According to LDA (VWN), the Pb2Lu (100) surface (I4/mmm) (5.8 Å film) (remark: doubtful: it includes the strain energy of another functional's geometry) has a surface energy of 0.84 J/m^2.
At the DFT-PBEsol level, a (11-20)-oriented surface of potassium lanthanum sulfide (KLaS2) (R-3m) (8.5 Å film) shows a surface energy of 0.69 J/m^2.
At the DFT-PBEsol level, a (010)-oriented surface of magnesium orthogermanate (Mg2GeO4) (Pbam) (18.0 Å film) shows a surface energy of 1.35 J/m^2.
At the PET-OMat-S (machine-learned potential) level, the Al3CuNb2 (10-10) surface (P6_3/mmc) (13.3 Å film) shows a surface energy of 1.91 J/m^2.